DFT results

We ran scalar-relativistic MP2 on an isolated Kr⁰–Cs⁰ atom pair (lowest electronic state obtained, classical binary collision, repulsive part of the potential only, energy in the centre-of-mass frame) (remark: not checked against measurements) and found that its σMT(E = 100 eV) is 6.16 Å², its σMT(E = 300 eV) is 3.60 Å², its σMT(E = 1000 eV) is 1.88 Å² and its σMT(E = 3000 eV) is 0.982 Å².
We ran scalar-relativistic ωB97M-V on an isolated V⁰–W⁰ atom pair (lowest electronic state obtained, classical binary collision, repulsive part of the potential only, energy in the centre-of-mass frame) (remark: not checked against measurements) and found that its σMT(E = 100 eV) is 3.82 Å², its σMT(E = 300 eV) is 2.55 Å², its σMT(E = 1000 eV) is 1.49 Å² and its σMT(E = 3000 eV) is 0.811 Å².
We ran scalar-relativistic CCSD(T) on an isolated H⁰–Ga⁰ atom pair (lowest electronic state obtained, classical binary collision, repulsive part of the potential only, energy in the centre-of-mass frame) (remark: not checked against measurements) and found that its σMT(E = 100 eV) is 0.805 Å², its σMT(E = 300 eV) is 0.358 Å², its σMT(E = 1000 eV) is 0.130 Å² and its σMT(E = 3000 eV) is 0.0403 Å².
When an isolated Kr⁰–La⁰ atom pair (lowest electronic state obtained, classical binary collision, repulsive part of the potential only, energy in the centre-of-mass frame) is calculated with scalar-relativistic PBE0 (remark: not checked against measurements), the σMT(E = 100 eV) is 5.83 Å², the σMT(E = 300 eV) is 3.51 Å², the σMT(E = 1000 eV) is 1.86 Å² and the σMT(E = 3000 eV) is 0.981 Å².
We ran scalar-relativistic Hartree-Fock on an isolated He⁰–Si⁰ atom pair (lowest electronic state obtained, classical binary collision, repulsive part of the potential only, energy in the centre-of-mass frame) (remark: not checked against measurements) and found that its σMT(E = 100 eV) is 1.12 Å², its σMT(E = 300 eV) is 0.488 Å², its σMT(E = 1000 eV) is 0.145 Å² and its σMT(E = 3000 eV) is 0.0414 Å².
When an isolated B⁰–Tc⁰ atom pair (lowest electronic state obtained, classical binary collision, repulsive part of the potential only, energy in the centre-of-mass frame) is calculated with scalar-relativistic MP2 (remark: not checked against measurements), the σMT(E = 100 eV) is 2.31 Å², the σMT(E = 300 eV) is 1.33 Å², the σMT(E = 1000 eV) is 0.610 Å² and the σMT(E = 3000 eV) is 0.263 Å².
When an isolated Mg⁰–Cr⁰ atom pair (lowest electronic state obtained, classical binary collision, repulsive part of the potential only, energy in the centre-of-mass frame) is calculated with scalar-relativistic MP2 (remark: not checked against measurements), the σMT(E = 100 eV) is 3.01 Å², the σMT(E = 300 eV) is 1.64 Å², the σMT(E = 1000 eV) is 0.735 Å² and the σMT(E = 3000 eV) is 0.334 Å².
When an isolated pair of neutral Ca and Zr atoms (lowest electronic state found, classical scattering by the repulsive part of the potential, by centre-of-mass energy) is calculated with scalar-relativistic LDA (remark: not checked against measurements), the σMT(E = 100 eV) is 4.10 Å², the σMT(E = 300 eV) is 2.49 Å², the σMT(E = 1000 eV) is 1.28 Å² and the σMT(E = 3000 eV) is 0.618 Å².
We ran scalar-relativistic PBE0 on an isolated pair of neutral Be and Re atoms (lowest electronic state found, classical scattering by the repulsive part of the potential, by centre-of-mass energy) (remark: not checked against measurements) and found that its σMT(E = 100 eV) is 2.36 Å², its σMT(E = 300 eV) is 1.33 Å², its σMT(E = 1000 eV) is 0.626 Å² and its σMT(E = 3000 eV) is 0.277 Å².
We ran scalar-relativistic LDA on an isolated pair of neutral F and Kr atoms (lowest electronic state found, classical scattering by the repulsive part of the potential, by centre-of-mass energy) (remark: not checked against measurements) and found that its σMT(E = 100 eV) is 2.68 Å², its σMT(E = 300 eV) is 1.63 Å², its σMT(E = 1000 eV) is 0.790 Å² and its σMT(E = 3000 eV) is 0.354 Å².
When an isolated As⁰–Os⁰ atom pair (lowest electronic state obtained, classical binary collision, repulsive part of the potential only, energy in the centre-of-mass frame) is calculated with scalar-relativistic PBE0 (remark: not checked against measurements), the σMT(E = 100 eV) is 4.67 Å², the σMT(E = 300 eV) is 3.05 Å², the σMT(E = 1000 eV) is 1.72 Å² and the σMT(E = 3000 eV) is 0.967 Å².